Simulation summary

[PW91] tetragonal CoRhFe2 [P4/mmm], (110)-oriented surface, 6.1 Å slab (remark: doubtful: it includes the strain energy of another functional's geometry): surface energy = 2.28 J/m2
[SevenNet-l3i5 (machine-learned potential)] M'-TaYO4 [P2/c], neutral tantalum vacancy (V_Ta), vs. pure elements, 24 atoms/cell: formation energy = 17.11 eV
[revPBE] orthorhombic NiFeB2 [Pmn21], (010)-oriented surface, 5.1 Å slab: work function = 4.13 eV
[DFT (LDA)] rhombohedral ZnSnS2 [R3m]: hole mass (harmonic mean over directions) = 0.525 m_e
[DFT (r2SCAN)] trigonal Ti4S2Se3Te3 [P3m1]: density of states within about 0.4 eV of the Fermi level = 0.488 states/eV per atom
[DFT (LDA)] rhombohedral GeSb2Te4 [R3m], 2D slab, number of layers: 1 (remark: doubtful): electron affinity = 4.35 eV
[rev-vdW-DF2] trigonal PtSnS2Se2 [P3m1], neutral platinum on the sulfur site (Pt_S) (next to 3 Sn), vs. pure elements, 24 atoms/cell: formation energy = 1.34 eV
[DFT (LDA)] GeBiSbTe4 [R3m], sheet, 2 layers: cleavage energy = 0.38 J/m2
[PBE+rVV10L] monoclinic Sn4LiNaAs4 [P2/m]: density of states within about 0.4 eV of the Fermi level = 0.296 states/eV per atom
[DFT (PBEsol)] trigonal In2Cu2AuNi [P3m1], (11-20)-oriented surface, 8.8 Å slab: mean distance to the nearest neighbour = 2.583 Å, distance between the film's outermost nuclei = 7.396 Å, shortest distance between two atoms = 2.481 Å
[DFT (PBE)] orthorhombic NbTa2Si6 [C222], neutral niobium on the tantalum site (Nb_Ta), 36-atom simulation cell: density of states within about 0.4 eV of the Fermi level = 0.316 states/eV per atom
[PBE+D3] LiGaAsI [R3m], (11-20) surface, 8.3 Å film: electron affinity = 3.72 eV
[DFT (PBEsol)] tetragonal Co2SrGe2 [I4/mmm], (101)-oriented surface, 11.2 Å slab: theoretical band gap = 0.00 eV
[TPSS] GaAlN2, (100) film, about 10 Å thick ({11-20} on the underlying hexagonal axes), with Sb for the outermost Al: electron affinity = 2.85 eV
[DFT (PBEsol)] Cu2Al3 [P-3m1], (0001) surface, 5.0 Å film: density of states within about 0.2 eV of the Fermi level = 0.351 states/eV per atom
[DFT (LDA)] Na4ZrCO6 [C2], (100) surface, 4.7 Å film: electron affinity = 1.94 eV